| Formula | Space group | System | Theory | Remark | Result |
|---|---|---|---|---|---|
| Ti3NTe | #63 | neutral H at an interstitial site, 30-atom cell | r²SCAN | - | electronic density of states near the Fermi level (within about 0.4 eV) 0.649 states/eV per atom |
| intermetallic Mn2Fe2Co | #8 | - | BEEF-vdW | doubtful | electronic density of states near the Fermi level (within about 0.4 eV) 1.375 states/eV per atom; spin polarisation near the Fermi level 1.82 %; largest single-site spin moment (m_max) 2.101 μB |
| HfGe (hafnium germanide) | #225 | - | N12 | - | electronic density of states near the Fermi level (within about 0.4 eV) 0.274 states/eV per atom |
| GeSi7C7Sn | #156 | In substituting for Si (site 4 of 7), 1 in 21 | AM05 | - | electronic density of states near the Fermi level (within about 0.4 eV) 0.081 states/eV per atom |
| GaSiSn2Bi2 | #6 | - | HSE | - | electronic density of states near the Fermi level (within about 0.4 eV) 0.435 states/eV per atom; alloy formation enthalpy from the I4mm parent compounds GaSnBi and SiSnBi 14.58 meV atom⁻¹ |
| intermetallic Zr6AuGa | #200 | neutral He at an interstitial site, 32-atom cell | HISS | - | electronic density of states near the Fermi level (within about 0.4 eV) 0.574 states/eV per atom |
| Mo4TaS6Se4 | #8 | - | HISS | - | electronic density of states near the Fermi level (within about 0.4 eV) 0.156 states/eV per atom |
| intermetallic Ca2Zn3InGa4 | #115 | neutral vacant Ca site, 30-atom cell | r²SCAN | - | electronic density of states near the Fermi level (within about 0.4 eV) 0.320 states/eV per atom |
| ordered Sr0.5Ca0.5Si2 | #164 | Cd substituting for Ca, 1 in 4 | M06-SX | - | electronic density of states near the Fermi level (within about 0.4 eV) 0.146 states/eV per atom |
| MgPtPdAg | Pmmm | neutral Mg vacancy, 32-atom cell | r²SCAN | - | electronic density of states near the Fermi level (within about 0.4 eV) 0.433 states/eV per atom |
| intermetallic Ti12Ir2CuNi | #202 | - | LDA | - | electronic density of states near the Fermi level (within about 0.4 eV) 1.344 states/eV per atom |
| LaAu6 | C2/c | neutral La vacancy, 28-atom cell | HSE | - | electronic density of states near the Fermi level (within about 0.4 eV) 0.300 states/eV per atom |
| InSb5Te9 | #8 | - | rVV10 | - | electronic density of states near the Fermi level (within about 0.4 eV) 0.244 states/eV per atom |
| intermetallic Ti3Sn | #221 | Na substituting for Sn, 1 in 8 | r2SCAN+SOC | - | electronic density of states near the Fermi level (within about 0.4 eV) 1.273 states/eV per atom |
| Mo3B2 (molybdenum boride) | #127 | - | vdW-DF-cx | - | electronic density of states near the Fermi level (within about 0.4 eV) 0.530 states/eV per atom |
| intermetallic YPt6Ga | #123 | Cu substituting for Pt (next to 2 Ga, 8 Pt and 2 Y), 1 in 24 | HSE | - | electronic density of states near the Fermi level (within about 0.4 eV) 0.403 states/eV per atom |
| CaRhGe3 | I4mm | Zr substituting for Ca, 1 in 5 | LDA | - | electronic density of states near the Fermi level (within about 0.4 eV) 0.329 states/eV per atom |
| intermetallic SrPd2Ga5 | #71 | Na substituting for Sr, 1 in 4 | HSE | - | electronic density of states near the Fermi level (within about 0.4 eV) 0.275 states/eV per atom |
| PbPdO2 (lead palladium oxide) | #74 | Ni substituting for Pd, 1 in 8 | GGA-PBEsol | - | electronic density of states near the Fermi level (within about 0.4 eV) 0.124 states/eV per atom |
| Ba2AuGa3Ge4 | P-4m2 | - | HSE | - | electronic density of states near the Fermi level (within about 0.4 eV) 0.277 states/eV per atom |
| A15 SnV3 | - | Mo substituting for Sn, 1 in 8 | HSE | - | electronic density of states near the Fermi level (within about 0.4 eV) 0.799 states/eV per atom |
| dhcp Ag | - | substitutional Mo (site 1 of 2), 1 in 36 | r²SCAN | - | electronic density of states near the Fermi level (within about 0.4 eV) 0.287 states/eV per atom; spin polarisation near the Fermi level -5.72 % |
| 2H-NbS2 | P63/mmc | Zn substituting for Nb, 1 in 8 | optPBE-vdW | doubtful: the cells may differ in a second way, such as a distortion that only some of them made, so their differences needn't come from the stated change | electronic density of states near the Fermi level (within about 0.4 eV) 0.631 states/eV per atom |
| intermetallic TiCo2Ga3 | #63 | - | GGA-PBEsol | doubtful: the average over energy may be far from the value at the Fermi level itself, and can even change the other way | electronic density of states near the Fermi level (within about 0.4 eV) 0.762 states/eV per atom |
| ZrTi2N4 (zirconium titanium nitride) | #63 | Sb substituting for Ti, 25% Sb | HSE12s | - | electronic density of states near the Fermi level (within about 0.4 eV) 0.082 states/eV per atom |
| CuIrCl6 (copper iridium chloride) | #12 | - | BEEF-vdW | - | electronic density of states near the Fermi level (within about 0.4 eV) 0.627 states/eV per atom; spin polarisation near the Fermi level -31.46 %; largest single-site spin moment (m_max) 0.469 μB |
| intermetallic LaNb2Ni9 | #12 | neutral vacant Ni site (10-fold site), 36-atom cell | GGA-PBEsol | - | electronic density of states near the Fermi level (within about 0.4 eV) 1.119 states/eV per atom |
| BiSbAs2 | #160 | Ge substituting for Sb, 1 in 7 | vdW-DF2 | - | electronic density of states near the Fermi level (within about 0.4 eV) 0.177 states/eV per atom |
| LaAl2Si2 | I4/mmm | neutral Al vacancy, 45-atom cell | HISS | - | electronic density of states near the Fermi level (within about 0.4 eV) 0.343 states/eV per atom |
| intermetallic Cu2Al3 | #164 | - | v2-sregTM | - | electronic density of states near the Fermi level (within about 0.4 eV) 0.254 states/eV per atom |
| intermetallic CrPt2 | #69 | neutral vacant Pt site, 36-atom cell | r²SCAN | - | electronic density of states near the Fermi level (within about 0.4 eV) 0.665 states/eV per atom; spin polarisation near the Fermi level 0.77 %; total magnetic moment per cell 0.217 μB; largest single-site spin moment (m_max) 3.044 μB |
| intermetallic Ru6IrAg | #123 | neutral Ir on the Ag site, 32-atom cell | r²SCAN | - | electronic density of states near the Fermi level (within about 0.4 eV) 1.080 states/eV per atom |